When FeSbTe (space group P21/c) (+1.5% uniaxial strain along [100]) is calculated with GGA-PBEsol, the volume is 19.9 Å³/atom.